single gas-phase pair of neutral B and Se atoms, spin-polarized (unrestricted), lowest state found by scalar-relativistic r2SCAN => spin-squared expectation value ⟨S²⟩ at 0.8 Å 0.76, spin-squared expectation value ⟨S²⟩ at 0.9 Å 0.75, spin-squared expectation value ⟨S²⟩ at 1 Å 0.75, spin-squared expectation value ⟨S²⟩ at 1.1 Å 0.76, spin-squared expectation value ⟨S²⟩ at 1.2 Å 0.76, spin-squared expectation value ⟨S²⟩ at 1.3 Å 0.76
polar orthorhombic (Pca21) Hf0.5Zr0.5O2 with Sc on 6.25% of the cation sites, compensating vacancies on 1.56% of the O sites and uncompensated vacancies on 3.12% of the O sites, stress-free, one quasi-random Hf15Zr15Sc2O61 cell, uniform polarization reversal with the polar and spacer layers swapping roles by LDA (remark: not checked against measurements) => energy of the switched state relative to the initial state, with the dopant sites unchanged 19.2 meV per formula unit, half the switched polarization along c 55.5 μC/cm2
reaction NiCl2(g) + SiH4(g) → Ni(SiH3)Cl(g) + HCl(g) by ωB97X-D3(BJ) => entropy of reaction at 298 K and 1 bar 33.1 J/(mol K), ΔZPE of reaction -4.1 kJ/mol
the gas-phase reaction CO → C + O by optB88-vdW//PBE0-D3(BJ) (remark: not checked against measurements) => ΔH_298K of reaction 1088.8 kJ/mol